Computed values

formula	symmetry	case	functional	remark	result
Y$_{2}$ZrCo$_{2}$	Immm	-	GGA-PBEsol	-	lowest zone-center optical phonon frequency (negative if imaginary) 111.4 1/cm
CaYIr$_{2}$Ga	Imm2	-	PET-OMAD-S (machine-learned potential)	-	atomic volume 19.7 Å³ per atom
Ba$_{3}$ZnN$_{2}$O	P4/mmm	(1 1 0) facet, 11.5 Å thin film	r2SCAN meta-GGA	-	γ$_{surf}$ 0.39 J m⁻²
IrNi$_{5}$Zn$_{4}$	P4/mmm	(1 1 0) facet, 3.7 Å thin film	HSE06 hybrid DFT	-	work function 4.55 eV
Sc$_{3}$Ir$_{2}$Sn	P4/mmm	-	v2-sregTM	-	computed VBM–CBM gap 0.00 eV
RbMo3Se3	P6_3/m	-	GGA-PBEsol	-	formation energy from the elements -0.73 eV atom⁻¹
NpOSe	P4/nmm	(1 0 0) facet, 9.5 Å thin film	SOGGA	doubtful	average DOS within approximately ±0.2 eV of the Fermi level 2.008 states/eV per atom; spin polarisation in the vicinity of the Fermi level 100 %
hexagonal Nb$_{5}$Si$_{3}$	-	Sc substituting for Nb (8-fold site), 1-in-20 replacement	r2SCAN+rVV10	-	average DOS within approximately ±0.4 eV of the Fermi level 0.697 states/eV per atom